compound	space group	functional	result
KLiCeBr₅	C2/c, No. 15	r2SCAN+U	energy above hull (E_hull) 43 meV atom⁻¹; ρ_calc 3.36 g cm⁻³
ZrVSi2O7	C2	r2SCAN+U	bulk elastic modulus 158 GPa
Ca3PdAl3Si2	P-62m	r2SCAN	4d orbital population per Pd atom (occupied states) 9.4; mean energy of the filled palladium 4d states measured from the Fermi level -3.29 eV; 3p orbital population per Al atom (occupied states) 2.4; mean energy of the filled aluminum 3p states measured from the Fermi level -2.82 eV; 3p orbital population per Si atom (occupied states) 3.6; mean energy of the filled silicon 3p states measured from the Fermi level -2.06 eV
La2Au4Al3Sn	P-4m2	r2SCAN	unscreened Drude ħω_p 5.04 eV; minimum unscreened ħω_p over polarizations 4.29 eV; lowest plasmon frequency 12.53 eV; localised surface plasmon Q factor (−ε_1/ε_2) for 633 nm light 0.12; opaque-surface solar absorptance α_sol 41 %; visible light transmittance of a 10 nm film 26 %
AgHfO(PO₄)	C2/c, No. 15	r2SCAN	effective mass of holes at 11° to the bc-plane normal 7.6 m₀; hole effective mass at 11 degrees from the crystallographic c direction 8.7 m₀; b-axis hole mass m_h,b 18 m₀
La4CoInTe	Cmcm	r2SCAN	avg. Bader charge (La) 1.18 e; avg. Bader charge (Co) -1.38 e; avg. Bader charge (In) -1.86 e; avg. Bader charge (Te) -1.49 e
K₂MgWO₂(PO₄)₂	P4₁2₁2, No. 92	HSE06	calculated bandgap 4.95 eV
C10H11Br2CuNO5S	P-1	r2SCAN+rVV10	opposite-spin valence band edge below the VBM 0.06 eV; energy of the other spin channel's band edge above the conduction band minimum 1.03 eV
ThSnI₆	P-31c, No. 163	r2SCAN+rVV10	5p orbital population per I atom (occupied states) 5.2; barycentre of the filled part of the I 5p band referenced to the valence band edge E_v -1.99 eV
C₁₅H₂₁NO₃	P2₁, No. 4	r2SCAN+rVV10	Bader volume averaged over C sites 8.5 Å^3; Bader volume averaged over H sites 6.5 Å^3; Bader volume averaged over O sites 14.0 Å^3; Bader volume averaged over N sites 11.4 Å^3
Y₃Ag₄Si₄	Immm, No. 71	r2SCAN	d_NN(Si–Si) 2.45 angstrom; d_NN(Ag–Si) 2.55 angstrom; d_NN(Y–Si) 3.04 angstrom
CrCoNi₂	I-4m2, No. 119	r2SCAN	mean atomic volume 11.0 Å³ per atom